DFT results

La2GeI2 (R-3m, rhombohedral), 2D form, 1-layer; PBEsol+D3(BJ); electron affinity: 4.57 eV
AlIn5P5Sb (P3m1, trigonal), silicon substituting for phosphorus (SiP) (site 2 of 5), substituted fraction x = 1/15; MACE-MPA-0+D3(BJ) (machine-learned potential); substitution energy: 1.25 eV
Ni3Ir (P4/mmm, tetragonal), (110) face, 9.2 Å thick film; r2SCAN; work function: 5.09 eV
Ga3CuAsPTe2 (I2_12_12_1, orthorhombic); r2SCAN (remark: doubtful); electron effective mass: 0.17 electron masses
Sc2TiPt9 (P4/mmm); HSE06; density of states within about 0.4 eV of the Fermi level: 0.424 states/eV per atom
NiCo2Fe4Mn3 (Pmmm, orthorhombic), (110) face, 4.0 Å thick film; PBEsol (remark: doubtful); surface energy: 2.87 J/m²
In4IrSr (Pmma, orthorhombic); r2SCAN; volume: 24.3 Å³ per atom
SnScO2 (R-3m, rhombohedral), arsenic substituting for tin (AsSn), substituted fraction x = 1/7; r2SCAN; density of states within about 0.4 eV of the Fermi level: 0.130 states/eV per atom
SnCo3Nb2 (P6_3/mmc, hexagonal), (10-10) face, 12.9 Å thick film; PBEsol; density of states within about 0.2 eV of the Fermi level: 1.299 states/eV per atom
IrMoSi (Pnma, orthorhombic), neutral molybdenum antisite on the iridium site (MoIr), calculated in a cell of 24 atoms; PBEsol; density of states within about 0.4 eV of the Fermi level: 0.729 states/eV per atom
PoI4 (P-1, triclinic); r2SCAN+D3(BJ); lattice constant a: 7.428 Å; lattice constant b: 8.082 Å; lattice constant c: 8.089 Å
InAlSr6O2 (Fm-3m, cubic); vdW-DF-cx; longitudinal speed of sound in a polycrystal: 4.232 km/s; transverse speed of sound in a polycrystal: 2.433 km/s; elastic Debye temperature: 267.6 K
RuB (P6_3/mmc, hexagonal), (10-10) face, 9.8 Å thick film; PBEsol; density of states within about 0.2 eV of the Fermi level: 0.422 states/eV per atom
PbAgCs2Br6 (I4/m, tetragonal); r2SCAN; formation energy: -1.41 eV per atom
Ta3W (P4/mmm), neutral Ta vacancy (next to 8 Ta), 32-atom cell, W-rich; MACE-MPA-0 (machine-learned potential); formation energy: 2.80 eV
AlMnSi (P4/nmm, tetragonal); LDA (remark: doubtful: it includes the strain energy of another functional's geometry); formation energy: -0.32 eV per atom
RhMnP (P31m, trigonal); AM05; density of states within about 0.4 eV of the Fermi level: 0.543 states/eV per atom; spin polarisation near the Fermi level: -45.22 %; largest spin moment on one atom: 3.144 μB
Ir2LaMg4 (P4_2/mnm, tetragonal), (001) face, 10.0 Å thick film; vdW-DF; work function: 3.04 eV
Ir2NdGe2 (P4/nmm, tetragonal), (100) face, 4.2 Å thick film; PBEsol; surface energy: 1.00 J/m²
SnTi6Sb2, (10-10)-cut slab, ≈12-Å-thick layer with the outermost Ti substituted by Ta, indices in the ordered crystal's lattice basis; PBEsol; density of states within about 0.2 eV of the Fermi level: 0.917 states/eV per atom
Sc2AsSe (P4/mmm, tetragonal), neutral selenium monovacancy (VSe), relative to the pure elements, supercell of 32 atoms; SevenNet-0 (machine-learned potential); formation energy: 4.03 eV
GaIn3Sr2O8 (R-3m, rhombohedral); PBEsol (remark: doubtful); hole mass (harmonic mean over directions): 1.934 m_e
FeNb2 (I4/mcm, tetragonal), (100) face, 12.0 Å thick film; HSE06; calculated band gap: 0.00 eV
Zn3MgBa2Si4 (P-4m2, tetragonal), strontium substituting for barium (SrBa), substituted fraction x = 1/8; SevenNet-0 (machine-learned potential); substitution energy: 0.03 eV
NbTaN2 (P-3m1, trigonal), oxygen substituting for nitrogen (ON) (next to 6 Ta), 16.7% O-doped; LDA; density of states within about 0.4 eV of the Fermi level: 0.329 states/eV per atom
AlPt3 (P4/mbm, tetragonal), chromium substituting for platinum (CrPt) (site 1 of 3), substituted fraction x = 1/24; r2SCAN; density of states within about 0.4 eV of the Fermi level: 0.501 states/eV per atom; spin polarisation near the Fermi level: 8.78 %; net spin moment of the cell: 3.224 μB; largest spin moment on one atom: 3.352 μB
FeYB (P4/nmm, tetragonal), neutral yttrium antisite on the iron site (YFe), relative to the pure elements, supercell of 24 atoms; PBEsol; formation energy: 4.33 eV
zircon-type ScVO4 (I41/amd), C substituting for O, 1 in 24; MS0 (remark: doubtful: it includes the strain energy of another functional's geometry); substitution energy: 8.22 eV
alpha-SnS (Pnma), Re substituting for Sn, 1 in 16; r2SCAN+rVV10; net spin moment of the cell: 1.014 μB; largest spin moment on one atom: 0.706 μB
HfSe5 (Cmcm, orthorhombic), neutral selenium monovacancy (VSe) (6-fold site), calculated in a cell of 36 atoms; B3LYP; calculated widest gap near the Fermi level: 1.399 eV; calculated gap between filled and empty levels: 1.399 eV
ilmenite TiMgO3, gold substituting for magnesium (AuMg), substituted fraction x = 1/8; BLYP; net spin moment of the cell: 1 μB; largest spin moment on one atom: 0.449 μB
MoSTe (P3m1, trigonal), iodine substituting for sulfur (IS) (site 1 of 3), substituted fraction x = 1/12; MS-B86bl; calculated gap between filled and empty levels: 0.000 eV